Calculated properties

Crystal  Space group  System  Theory  Remark  Result
freestanding 6-cation-layer (001) slab cleaved from bulk C2/m β-Ga2O3  -  indexed with a = 12.2 Å, b = 3.0 Å, c = 5.8 Å, (2×1) slab, each surface with 1 adsorbed NH3 per 37 Å²  r2SCAN+rVV10  not checked against measurements; sensitive to the arrangement of H; the k-mesh can miss a band edge  electron affinity (from the bulk band edge, mean of both faces) 3.76 eV
Sn5La3  Cmcm  DFT-r2SCAN optimised structure, b0 < a0 < c0  HSE06 + Boltzmann transport with a constant mean free path  the same calculation in r2SCAN missed its lab check  ordinary weak-field Hall coefficient at 295 K (negative if electron-like) (field along a) -6.63 ×10⁻¹⁰ m³/C; ordinary weak-field Hall coefficient at 295 K (negative if electron-like) (field along b) -11.9 ×10⁻¹⁰ m³/C; ordinary weak-field Hall coefficient at 295 K (negative if electron-like) (field along c) -3.78 ×10⁻¹⁰ m³/C; ordinary weak-field Hall coefficient at 295 K (negative if electron-like) (averaged over directions) -7.45 ×10⁻¹⁰ m³/C